Computed values

ZnO:Mo (P6_3mc, N_Mo = 8.8×10²⁰ cm⁻³, substitutional on 2.08% of the Zn sublattice), periodic dopants in the neutral charge state, lattice vectors of the r2SCAN-relaxed undoped host, spin-orbit effects omitted by r²SCAN (remark: not checked against measurements) → mean energy of the lowest minority-spin Mo d level in the conduction band (above the valence band edge) 3.17 eV, bottom of the lowest minority-spin Mo d level in the conduction band (above the valence band edge) 3.14 eV, top of the lowest minority-spin Mo d level in the conduction band (above the valence band edge) 3.20 eV, filling of the lowest minority-spin Mo d level in the conduction band 0.0 %, share on Mo of the lowest minority-spin Mo d level in the conduction band 67 %
P63mc ZnO containing 1.2×10²¹ cm⁻³ of Mo_Zn substitutional defects (2.78% of Zn sites), neutral impurities periodically arranged on sites of 3m symmetry, undoped crystal's r2SCAN cell dimensions, no spin-orbit interaction by HSE06 on r²SCAN geometries (remark: not checked against measurements) → mean energy of the lowest minority-spin Mo d level in the conduction band (above the valence band edge) 4.64 eV, bottom of the lowest minority-spin Mo d level in the conduction band (above the valence band edge) 4.63 eV, top of the lowest minority-spin Mo d level in the conduction band (above the valence band edge) 4.66 eV, filling of the lowest minority-spin Mo d level in the conduction band 0.0 %, share on Mo of the lowest minority-spin Mo d level in the conduction band 80 %